A (100)-oriented surface of monoclinic GaZn$_8$Ag$_2$ (C2/m, no. 12) (6.7 Å thick) was studied in HSE12, where its work function equals 4.35 eV.
Within HSE06, a neutral Y vacancy in Y2Zn4GaAl3 (P-4m2) (30-atom cell, from the pure elements) (remark: doubtful: it includes the strain energy of another functional's geometry) is found to have a defect formation energy of 4.04 eV.
The neutral Cl vacancy (site 1 of 2) in monoclinic Mn$_2$Cl$_2$BrI (Cm, no. 8) (24-atom supercell) was studied in r²SCAN+rVV10 (remark: doubtful: the cell, or its vacuum, may be too small for this result), where its mean outward shift of the defect site's first shell of neighbours equals 0.424 Å and its largest shift of a host atom equals 0.545 Å.
Within N12, tetragonal SnIr$_2$U$_2$ (P4/mbm, no. 127) (remark: doubtful: it includes the strain energy of another functional's geometry) is found to have an energy of formation of -0.59 eV per atom.